First-principles data

| Compound | Space group | Functional | Result |
|---|---|---|---|
| ordered Zn₀.₅Cd₀.₅Te | Pmc2₁, No. 26 | DFT-r2SCAN | theoretical density 5.653 g/cm^3; average distance from each atom to its closest neighbor 2.697 Å; lattice constant a 4.455 Å; lattice constant b 7.764 Å; unit-cell parameter c 7.354 Å; avg. distance from Zn to its 4 NNs 2.663 Å |
| Au2Se2BrCl | P1 | r2SCAN+D3(BJ) | calculated bandgap 0.58 eV |
| ordered Ba₀.₅Ca₀.₅Y₂ | P4/mmm, No. 123 | DFT-PBEsol | DOS within ~0.2 eV of EF 1.775 states/eV per atom; G_Hill 13.90 GPa; VRH Young's modulus 35.60 GPa; elastic stiffness coefficient c11 52.70 GPa; elastic stiffness coefficient c12 6.37 GPa; elastic stiffness coefficient c13 21.72 GPa |
| Al₂N₄ScY | R3m, No. 160 | DFT (LDA) | calculated bandgap 0.20 eV |